DFT results

At the DFT-HSE06 level, the H-Ta pair (H_i–Ta_Hf) in monoclinic hafnium oxide (net magnetization 0 μB (q = 0), 1 μB (q = -1)) (remark: such values missed their lab check) shows a Franck–Condon energy E_FC in final charge state 0, from the ground-state geometry of initial charge state -1 of 0.90 eV, a Huang–Rhys factor for lattice relaxation after the charge-state change -1 → 0, evaluated in charge state 0 of 19, an effective phonon energy ħΩ in charge state 0, along the 0/-1 configuration coordinate of 41 meV, a Franck–Condon energy E_FC in final charge state -1, from the ground-state geometry of initial charge state 0 of 0.85 eV, a Huang–Rhys factor for lattice relaxation after the charge-state change 0 → -1, evaluated in charge state -1 of 18 and an effective phonon energy ħΩ in charge state -1, along the 0/-1 configuration coordinate of 40 meV.
According to DFT-HSE06, the W-Sn pair (W_In–Sn_In) in IGZO (space group P2/m, no. 10) (ordered cations, on the In site with 6 O neighbours (mean 2.19 Å) and the In site with 6 O neighbours (mean 2.19 Å), spin 1 μB at q = +3 and 2 μB at q = +2, metastable configuration at q = +2) (remark: the pair isn't bound at some charges; such values missed their lab check) has a Franck–Condon energy E_FC in final charge state +3, from the ground-state geometry of initial charge state +2 of 1.03 eV, a Huang–Rhys factor for lattice relaxation after the charge-state change +2 → +3, evaluated in charge state +3 of 22, an effective phonon energy ħΩ in charge state +3, along the +3/+2 configuration coordinate of 42 meV, an effective phonon energy ħΩ in charge state +2, along the +3/+2 configuration coordinate of 40 meV and a PL FWHM (0 K, hole capture, initial charge +2) of 0.51 eV.
At the HISS level, the Mg-Ge pair (Mg_C–Ge_C) in diamond (carbon) (net magnetization 1 μB (q = +1), 0 μB (q = 0)) (remark: it has rearranged away from the named sites; such values missed their lab check) shows a Franck–Condon energy E_FC in final charge state +1, from the ground-state geometry of initial charge state 0 of 0.22 eV, a Huang–Rhys factor for lattice relaxation after the charge-state change 0 → +1, evaluated in charge state +1 of 4.5, an effective phonon energy ħΩ in charge state +1, along the +1/0 configuration coordinate of 49 meV, a Franck–Condon energy E_FC in final charge state 0, from the ground-state geometry of initial charge state +1 of 0.34 eV, a Huang–Rhys factor for lattice relaxation after the charge-state change +1 → 0, evaluated in charge state 0 of 5.9 and an effective phonon energy ħΩ in charge state 0, along the +1/0 configuration coordinate of 58 meV.
According to HISS, N incorporated on the O sublattice (N_O) in rutile germanium dioxide (overall spin moment 1 μB when the defect charge is +4, 0 μB when it is +3, metastable arrangement when it is +3) (remark: it has rearranged away from the named sites; the same atoms are lower as another defect; one charge is never the lowest (negative U); such values missed their lab check) has a Franck–Condon energy E_FC in final charge state +4, from the ground-state geometry of initial charge state +3 of 1.69 eV, a Huang–Rhys factor for lattice relaxation after the charge-state change +3 → +4, evaluated in charge state +4 of 37, an effective phonon energy ħΩ in charge state +4, along the +4/+3 configuration coordinate of 40 meV, a Franck–Condon energy E_FC in final charge state +3, from the ground-state geometry of initial charge state +4 of 2.00 eV, a Huang–Rhys factor for lattice relaxation after the charge-state change +4 → +3, evaluated in charge state +3 of 36 and an effective phonon energy ħΩ in charge state +3, along the +4/+3 configuration coordinate of 52 meV.
At the HISS level, the H-vacancy pair (H_i–v_O) in HZO (space group Pc, no. 7) (1Hf+2Zr-coordinated O site (mean 2.11 Å), net spin polarization 0 μB in the +1 charge state and 1 μB in the 0 charge state) (remark: one charge is never the lowest (negative U); such values missed their lab check) shows a Franck–Condon energy E_FC in final charge state +1, from the ground-state geometry of initial charge state 0 of 1.05 eV, a Huang–Rhys factor for lattice relaxation after the charge-state change 0 → +1, evaluated in charge state +1 of 23, an effective phonon energy ħΩ in charge state +1, along the +1/0 configuration coordinate of 39 meV, a Franck–Condon energy E_FC in final charge state 0, from the ground-state geometry of initial charge state +1 of 0.89 eV, a Huang–Rhys factor for lattice relaxation after the charge-state change +1 → 0, evaluated in charge state 0 of 21 and an effective phonon energy ħΩ in charge state 0, along the +1/0 configuration coordinate of 35 meV.
According to DFT-HSE06, As on Ga's site next to interstitial H in zinc-blende GaAs (space group F-43m) (net spin 1 μB at charge 0 and 0 μB at charge -1) (remark: one charge is never the lowest (negative U); such values missed their lab check) has a Franck–Condon energy E_FC in final charge state 0, from the ground-state geometry of initial charge state -1 of 0.11 eV, a Huang–Rhys factor for lattice relaxation after the charge-state change -1 → 0, evaluated in charge state 0 of 5.0, an effective phonon energy ħΩ in charge state 0, along the 0/-1 configuration coordinate of 20 meV, a Franck–Condon energy E_FC in final charge state -1, from the ground-state geometry of initial charge state 0 of 0.11 eV, a Huang–Rhys factor for lattice relaxation after the charge-state change 0 → -1, evaluated in charge state -1 of 5.1 and an effective phonon energy ħΩ in charge state -1, along the 0/-1 configuration coordinate of 20 meV.
At the DD-r2SCAN level, Ni incorporated on the B sublattice (Ni_B) in zinc-blende boron nitride (net magnetization 2 μB (q = +1), 3 μB (q = 0)) (remark: such values missed their lab check) shows a Franck–Condon energy E_FC in final charge state +1, from the ground-state geometry of initial charge state 0 of 0.32 eV, a Huang–Rhys factor for lattice relaxation after the charge-state change 0 → +1, evaluated in charge state +1 of 3.0, an effective phonon energy ħΩ in charge state +1, along the +1/0 configuration coordinate of 83 meV, a Franck–Condon energy E_FC in final charge state 0, from the ground-state geometry of initial charge state +1 of 0.37 eV, a Huang–Rhys factor for lattice relaxation after the charge-state change +1 → 0, evaluated in charge state 0 of 3.3 and an effective phonon energy ħΩ in charge state 0, along the +1/0 configuration coordinate of 92 meV.
At the DD-r2SCAN level, the Cr-Au pair (Cr_i–Au_Si) in c-silicon (net magnetization 2 μB (q = +1), 3 μB (q = 0)) (remark: may be a broken-symmetry spin state; such values missed their lab check) shows a Franck–Condon energy E_FC in final charge state +1, from the ground-state geometry of initial charge state 0 of 0.07 eV, a Huang–Rhys factor for lattice relaxation after the charge-state change 0 → +1, evaluated in charge state +1 of 2.6, an effective phonon energy ħΩ in charge state +1, along the +1/0 configuration coordinate of 28 meV, a Franck–Condon energy E_FC in final charge state 0, from the ground-state geometry of initial charge state +1 of 0.07 eV, a Huang–Rhys factor for lattice relaxation after the charge-state change +1 → 0, evaluated in charge state 0 of 2.6 and an effective phonon energy ħΩ in charge state 0, along the +1/0 configuration coordinate of 28 meV.
At the DFT-r2SCAN level, Sb incorporated on the N sublattice (Sb_N) in 2H-aluminum nitride (net magnetization 2 μB (q = +2), 1 μB (q = +1)) (remark: the spin is unsure; such values missed their lab check) shows a Franck–Condon energy E_FC in final charge state +2, from the ground-state geometry of initial charge state +1 of 0.59 eV, a Huang–Rhys factor for lattice relaxation after the charge-state change +1 → +2, evaluated in charge state +2 of 10, an effective phonon energy ħΩ in charge state +2, along the +2/+1 configuration coordinate of 45 meV, a Franck–Condon energy E_FC in final charge state +1, from the ground-state geometry of initial charge state +2 of 0.64 eV, a Huang–Rhys factor for lattice relaxation after the charge-state change +2 → +1, evaluated in charge state +1 of 11 and an effective phonon energy ħΩ in charge state +1, along the +2/+1 configuration coordinate of 48 meV.
According to DD-r2SCAN, the Fe-B pair (Fe_Ga–B_Ga) in wurtzite gallium nitride (space group P63mc, no. 186) (net magnetization 5 μB (q = 0), 4 μB (q = -1)) (remark: such values missed their lab check) has a Franck–Condon energy E_FC in final charge state 0, from the ground-state geometry of initial charge state -1 of 0.58 eV, a Huang–Rhys factor for lattice relaxation after the charge-state change -1 → 0, evaluated in charge state 0 of 8.7, an effective phonon energy ħΩ in charge state 0, along the 0/-1 configuration coordinate of 61 meV, a Franck–Condon energy E_FC in final charge state -1, from the ground-state geometry of initial charge state 0 of 0.56 eV, a Huang–Rhys factor for lattice relaxation after the charge-state change 0 → -1, evaluated in charge state -1 of 8.8 and an effective phonon energy ħΩ in charge state -1, along the 0/-1 configuration coordinate of 58 meV.
According to DFT-r2SCAN, Fe incorporated on the Si sublattice (Fe_Si) in 4H-silicon carbide (space group P63mc, no. 186) (at a hexagonal (h) Si lattice site, total spin moment 3 μB in the +1 charge state and 4 μB in the 0 charge state) (remark: the spin is unsure; a lower electronic state was found; such values missed their lab check) has a Franck–Condon energy E_FC in final charge state +1, from the ground-state geometry of initial charge state 0 of 0.26 eV, a Huang–Rhys factor for lattice relaxation after the charge-state change 0 → +1, evaluated in charge state +1 of 4.0, an effective phonon energy ħΩ in charge state +1, along the +1/0 configuration coordinate of 53 meV, a Franck–Condon energy E_FC in final charge state 0, from the ground-state geometry of initial charge state +1 of 0.30 eV, a Huang–Rhys factor for lattice relaxation after the charge-state change +1 → 0, evaluated in charge state 0 of 4.4 and an effective phonon energy ħΩ in charge state 0, along the +1/0 configuration coordinate of 59 meV.
At the HISS level, the H-H pair (H_i–H_i) in β-silicon nitride (space group P63/m, no. 176) (net magnetization 0 μB (q = +2), 1 μB (q = +1)) (remark: one charge is never the lowest (negative U); the pair isn't bound at some charges; from an extrapolated curve; such values missed their lab check) shows a Franck–Condon energy E_FC in final charge state +1, from the ground-state geometry of initial charge state +2 of 2.40 eV.
At the DD-r2SCAN level, a vacancy of Zn in zinc-blende ZnSe (space group F-43m) (net spin 1 μB at charge -1 and 0 μB at charge -2) (remark: from an extrapolated curve; such values missed their lab check) shows a Franck–Condon energy E_FC in final charge state -1, from the ground-state geometry of initial charge state -2 of 0.22 eV and a Huang–Rhys factor for lattice relaxation after the charge-state change -2 → -1, evaluated in charge state -1 of 17.
According to HISS, interstitial C (C_i) in monoclinic zirconia (space group P21/c, no. 14) (overall spin moment 0 μB when the defect charge is +4, 1 μB when it is +3, metastable arrangement when it is +3) (remark: one charge is never the lowest (negative U); such values missed their lab check) has a Franck–Condon energy E_FC in final charge state +4, from the ground-state geometry of initial charge state +3 of 2.27 eV, a Huang–Rhys factor for lattice relaxation after the charge-state change +3 → +4, evaluated in charge state +4 of 40, an effective phonon energy ħΩ in charge state +4, along the +4/+3 configuration coordinate of 54 meV, a Franck–Condon energy E_FC in final charge state +3, from the ground-state geometry of initial charge state +4 of 1.73 eV, a Huang–Rhys factor for lattice relaxation after the charge-state change +4 → +3, evaluated in charge state +3 of 29 and an effective phonon energy ħΩ in charge state +3, along the +4/+3 configuration coordinate of 56 meV.
According to DFT-HSE06, the H-N pair (H_i–N_O) in β-gallium oxide (3-fold Ga-coordinated O site, mean distance 1.87 Å, total magnetic moment 0 μB for q = +2 and 1 μB for q = +1, metastable configuration for q = +1) (remark: a lower electronic state was found; one charge is never the lowest (negative U); the pair isn't bound at some charges; from an extrapolated curve; such values missed their lab check) has a Franck–Condon energy E_FC in final charge state +1, from the ground-state geometry of initial charge state +2 of 4.04 eV and a Huang–Rhys factor for lattice relaxation after the charge-state change +2 → +1, evaluated in charge state +1 of 110.
At the DFT-HSE06 level, the H-Al pair (H_i–Al_Si) in α-quartz silica (space group P3221, no. 154) (net magnetization 0 μB (q = 0), 1 μB (q = -1)) (remark: one charge is never the lowest (negative U); such values missed their lab check) shows a Franck–Condon energy E_FC in final charge state 0, from the ground-state geometry of initial charge state -1 of 5.77 eV.
At the DFT-HSE06 level, C incorporated on the O sublattice (C_O) in cassiterite (tin dioxide) (overall spin moment 0 μB when the defect charge is +4, 1 μB when it is +3, metastable arrangement when it is +3) (remark: it has rearranged away from the named sites; one charge is never the lowest (negative U); the same atoms are lower as another defect; an unsure charge correction; such values missed their lab check) shows a Franck–Condon energy E_FC in final charge state +4, from the ground-state geometry of initial charge state +3 of 0.91 eV, a Huang–Rhys factor for lattice relaxation after the charge-state change +3 → +4, evaluated in charge state +4 of 29, an effective phonon energy ħΩ in charge state +4, along the +4/+3 configuration coordinate of 25 meV, an effective phonon energy ħΩ in charge state +3, along the +4/+3 configuration coordinate of 19 meV and a PL FWHM (0 K, hole capture, initial charge +3) of 0.49 eV.
At the DFT-HSE06 level, Fe incorporated on the La sublattice (Fe_La) in A-lanthanum oxide (overall spin moment 6 μB when the defect charge is +3, 7 μB when it is +2, metastable arrangement when it is +3) (remark: the same atoms are lower as another defect; may be a broken-symmetry spin state; from an extrapolated curve; such values missed their lab check) shows a Franck–Condon energy E_FC in final charge state +3, from the ground-state geometry of initial charge state +2 of 0.94 eV and a Huang–Rhys factor for lattice relaxation after the charge-state change +2 → +3, evaluated in charge state +3 of 33.
At the DFT-HSE06 level, Ag incorporated on the Ga sublattice (Ag_Ga) in cubic gallium phosphide (net magnetization 1 μB (q = -1), 0 μB (q = -2)) (remark: such values missed their lab check) shows a Franck–Condon energy E_FC in final charge state -1, from the ground-state geometry of initial charge state -2 of 0.13 eV, a Huang–Rhys factor for lattice relaxation after the charge-state change -2 → -1, evaluated in charge state -1 of 6.9, an effective phonon energy ħΩ in charge state -1, along the -1/-2 configuration coordinate of 17 meV, a Franck–Condon energy E_FC in final charge state -2, from the ground-state geometry of initial charge state -1 of 0.14 eV, a Huang–Rhys factor for lattice relaxation after the charge-state change -1 → -2, evaluated in charge state -2 of 7.1 and an effective phonon energy ħΩ in charge state -2, along the -1/-2 configuration coordinate of 17 meV.
At the DFT-r2SCAN level, Li incorporated on the Al sublattice (Li_Al) in alpha-alumina (space group R-3c, no. 167) (net magnetization 0 μB (q = 0), 1 μB (q = -1)) (remark: the spin is unsure; less sure for a partly filled level; such values missed their lab check) shows a Franck–Condon energy E_FC in final charge state -1, from the ground-state geometry of initial charge state 0 of 5.06 eV.
According to DFT-HSE06, Zn incorporated on the Si sublattice (Zn_Si) in zinc-blende SiGe (ordered compound, not a random alloy, M_tot(q = 0) = 2 μB, M_tot(q = -1) = 1 μB) (remark: the spin is unsure; depends on the cell's size; such values missed their lab check) has a Franck–Condon energy E_FC in final charge state 0, from the ground-state geometry of initial charge state -1 of 0.04 eV, a Huang–Rhys factor for lattice relaxation after the charge-state change -1 → 0, evaluated in charge state 0 of 3.3, an effective phonon energy ħΩ in charge state 0, along the 0/-1 configuration coordinate of 13 meV, a Franck–Condon energy E_FC in final charge state -1, from the ground-state geometry of initial charge state 0 of 0.06 eV, a Huang–Rhys factor for lattice relaxation after the charge-state change 0 → -1, evaluated in charge state -1 of 3.3 and an effective phonon energy ħΩ in charge state -1, along the 0/-1 configuration coordinate of 17 meV.
According to DFT-r2SCAN, the vacancy-F pair (v_Zn–F_O) in B4 zinc oxide (net magnetization 2 μB (q = +1), 1 μB (q = 0)) (remark: one charge would lose its carrier to a band; depends on the cell's size; such values missed their lab check) has a Franck–Condon energy E_FC in final charge state +1, from the ground-state geometry of initial charge state 0 of 0.24 eV, a Huang–Rhys factor for lattice relaxation after the charge-state change 0 → +1, evaluated in charge state +1 of 4.4, an effective phonon energy ħΩ in charge state +1, along the +1/0 configuration coordinate of 22 meV, a Franck–Condon energy E_FC in final charge state 0, from the ground-state geometry of initial charge state +1 of 0.24 eV, a Huang–Rhys factor for lattice relaxation after the charge-state change +1 → 0, evaluated in charge state 0 of 4.5 and an effective phonon energy ħΩ in charge state 0, along the +1/0 configuration coordinate of 24 meV.
At the DD-r2SCAN level, Ru incorporated on the Cd sublattice (Ru_Cd) in zinc-blende cadmium telluride (space group F-43m, no. 216) (net magnetization 0 μB (q = +2), 1 μB (q = +1)) (remark: such values missed their lab check) shows a Franck–Condon energy E_FC in final charge state +2, from the ground-state geometry of initial charge state +1 of 0.28 eV, a Huang–Rhys factor for lattice relaxation after the charge-state change +1 → +2, evaluated in charge state +2 of 30, an effective phonon energy ħΩ in charge state +2, along the +2/+1 configuration coordinate of 8 meV, a Franck–Condon energy E_FC in final charge state +1, from the ground-state geometry of initial charge state +2 of 0.29 eV, a Huang–Rhys factor for lattice relaxation after the charge-state change +2 → +1, evaluated in charge state +1 of 30 and an effective phonon energy ħΩ in charge state +1, along the +2/+1 configuration coordinate of 9 meV.